{"compound": "FeSi2P4", "space_group": "Pnnm", "method": "r2SCAN+rVV10", "formation energy from the elements [eV/atom]": -0.28}
{"compound": "Fe4Al5", "space_group": "P4/m", "method": "r2SCAN", "formation energy from the elements [eV/atom]": -0.19}
{"compound": "Mn7Ga3Al2", "space_group": "P4/mmm", "method": "r2SCAN", "formation energy from the elements [eV/atom]": -0.23}
{"compound": "KSbTeSe", "space_group": "P2_1/m", "method": "vdW-DF-cx", "formation energy from the elements [eV/atom]": -0.58}
{"compound": "Mg4Co8Si16O39(CN)F9", "space_group": "P1", "method": "r2SCAN+U+rVV10", "formation energy from the elements [eV/atom]": -2.72}
{"compound": "Ni3RuSb3", "space_group": "P2_1", "method": "PBEsol", "formation energy from the elements [eV/atom]": -0.21}
{"compound": "MoGe3P5", "space_group": "P23", "method": "r2SCAN+rVV10", "formation energy from the elements [eV/atom]": -0.14}
{"compound": "LuScCr4Si4", "space_group": "P4/mmm", "method": "PBEsol", "formation energy from the elements [eV/atom]": -0.46}